Q: What does r2SCAN meta-GGA give for the (100) surface of monoclinic Y2WO6 (yttrium tungsten oxide) (No. 13) (outermost layer a half-occupied layer of YO2, subsurface O)?
A: The surface energy is 1.27 J/m2.

Task: estimate the r2SCAN meta-GGA result for the (100) surface of AgPSe (Pnma) (ending in Se over Ag).
Answer: surface energy 0.22 J/m2

Task: estimate the r2SCAN meta-GGA result for the (101) surface of Ni3Ge (I4/mmm) (ending in half a plane of Ge over Ni).
Answer: surface energy 2.10 J/m2

Task: estimate the r2SCAN meta-GGA result for the (001) surface of 6H-perovskite Ba3CaSb2O9 (outermost layer a half-occupied layer of BaO, subsurface O and Sb).
Answer: surface energy 1.12 J/m2

Task: estimate the r2SCAN meta-GGA result for the (110) surface of NaCl-type YbS (outermost layer YbS, subsurface YbS).
Answer: surface energy 1.21 J/m2

Task: estimate the r²SCAN+U+rVV10 result for the (101) surface of Rb2MnCl4 (I4/mmm) (ending in half a plane of Cl over Rb).
Answer: surface energy 0.35 J/m2

Q: What does r2SCAN meta-GGA give for the (112) surface of Sr2CuOsO6 (I4/m) (ending in half a plane of O over O)?
A: The surface energy is 0.83 J/m2.

Task: estimate the r²SCAN+U result for the (001) surface of triclinic CaVO3 (calcium vanadium oxide) (No. 2) (outermost layer Ca, subsurface 3 O).
Answer: surface energy 0.97 J/m2

Q: What does r2SCAN meta-GGA give for the (100) surface of tetragonal V3Mn2Ru intermetallic (No. 123) (outermost layer a half-occupied layer of V, subsurface Mn2Ru)?
A: The surface energy is 2.52 J/m2.

Q: What does r2SCAN meta-GGA give for the (10-2) surface of monoclinic Hf(SeO3)2 (No. 14) (outermost layer O, subsurface O and O)?
A: The surface energy is 0.63 J/m2.

Task: estimate the r2SCAN meta-GGA result for the (10-11) surface of rhombohedral Sr5Al9 intermetallic (No. 166) (outermost layer a half-occupied layer of Sr, subsurface Sr and Al).
Answer: surface energy 0.75 J/m2

Q: What does r2SCAN meta-GGA give for the (010) surface of orthorhombic Hf2Al3 intermetallic (No. 43) (outermost layer Al, subsurface Hf)?
A: The surface energy is 2.20 J/m2.

Task: estimate the r2SCAN meta-GGA result for the (10-11) surface of hexagonal Er(OH)3 (No. 176) (outermost layer a half-occupied layer of H, subsurface O, a half-occupied layer of H and O).
Answer: surface energy 0.51 J/m2

Q: What does r2SCAN meta-GGA give for the (0001) surface of CoSn-type RhPb (outermost layer a half-occupied layer of Pb, subsurface Rh3Pb)?
A: The surface energy is 0.94 J/m2.

Task: estimate the r2SCAN meta-GGA result for the (12-30) surface of hexagonal Sr3V2O3S4 (No. 173) (outermost layer Sr (out of Sr2O), subsurface O, S, O (out of OS), S (out of OS), VS, SrO (out of Sr2O) and S).
Answer: surface energy 0.63 J/m2

Q: What does r2SCAN meta-GGA give for the (001) surface of monoclinic Gd2GeO5 (No. 14) (outermost layer O (out of GdO), subsurface Gd, Ge, a half-occupied layer of O, O, O, Gd (out of GdO), GdO, O, O, Gd, Ge, 4 O, Ge, Gd, O, O, GdO and GdO)?
A: The surface energy is 0.94 J/m2.